When ordered Ga<sub>0.4</sub>Al<sub>0.6</sub>P (#119) (P = 4.5 GPa) is calculated with GFN1-xTB (tight binding), the cell volume per atom is 20.6 Å3/atom.
When ZnSiN2 (R3m) is calculated with PBE+D3(BJ), the effective mass of electrons is 0.26 m_0.
When InYN<sub>2</sub> (#115) is calculated with DFT-PBE, the computed minimum direct band gap is 1.514 eV.
We ran DFT-PBEsol on B2 GaCo (#221) (under biaxial strain of -4.5% in the (001) plane, other dimensions fixed) (remark: doubtful: differences from other cells or methods may come from unequal k-meshes, smearings or other settings; without LO-TO splitting) and found that its highest phonon wavenumber at q = 0 (without LO–TO splitting) is 304 1/cm.
We ran PET-OMAD-S (machine-learned potential) on WMoSi4 (C2/m) (-1% biaxial strain in the (001) plane) and found that its strain energy E<sub>s</sub> is 4.220 meV atom⁻¹ and its mean in-plane stress σ<sub>∥</sub> (positive = tensile) is -5.026 GPa.
We ran MACE-MPA-0 (machine-learned potential) on Ti<sub>2</sub>ZrPb<sub>3</sub>S<sub>9</sub> (#164) and found that its E<sub>f</sub> is -0.84 eV/atom.
We ran PET-MAD-S 1.6 (machine-learned potential) on Al<sub>7</sub>P<sub>6</sub>As (#160) and found that its E<sub>f</sub> is -0.72 eV/atom.
When ScY<sub>2</sub>NaS<sub>4</sub> (#12) (-1.5% [010] uniaxial strain) is calculated with DFT-PBE, the longest center-to-vertex distance in the Na coordination polyhedron is 2.777 Å and the mean ε<sub>trans</sub> is 0.418 %.
We ran DFT (LDA) on Al2SbAs (P-4m2) and found that its shear sound speed (polycrystalline) is 2.939 km/s and its elastic Debye temperature θ<sub>D</sub> is 330.3 K.
We ran PBE+D3(BJ) on Sn2SSe3 (P3m1) and found that its G<sub>H</sub> is 20.51 GPa, its VRH-averaged elastic modulus E is 51.44 GPa, its elastic stiffness constant C<sub>11</sub> is 108.0 GPa, its elastic stiffness constant C<sub>12</sub> is 29.90 GPa and its elastic stiffness constant C<sub>13</sub> is 16.85 GPa.
When TiPbCaSrO<sub>6</sub> (#82) (under biaxial strain of -2.25% in the (001) plane, other dimensions fixed) is calculated with DFT-HSE06 (remark: doubtful: it includes the strain energy of another functional's geometry), the strain energy E<sub>s</sub> is 14.88 meV atom⁻¹.
As measured, YNbO4 (C2/c) has an optical gap of 4.3 eV (luminescence excitation spectrum). We ran PBE0@PBE on YNbO<sub>4</sub> (yttrium niobate) (#4) and found that its computed energy band gap is 5.53 eV.
We ran DFT-PBEsol on Al<sub>2</sub>NiTi (#26) (+1% (100) biaxial strain) and found that its computed energy band gap is 0.00 eV.
When SbPt<sub>7</sub> (#225) is calculated with DFT-PBEsol, the E<sub>f</sub> is -0.10 eV/atom.
We ran MACE-MPA-0 (machine-learned potential) on Pb<sub>2</sub>InN (#194) and found that its elastic stiffness constant C<sub>44</sub> is 5.70 GPa, its Voigt-Reuss-Hill Poisson ratio ν<sub>VRH</sub> is 0.362, its longitudinal sound speed in the polycrystalline material is 2.296 km/s, its shear sound speed (polycrystalline) is 1.067 km/s and its elastic Debye temperature θ<sub>D</sub> is 123.3 K.
We ran DFT-HSE06 on a 2D form of BiSbS<sub>3</sub> and found that its computed energy band gap is 1.40 eV.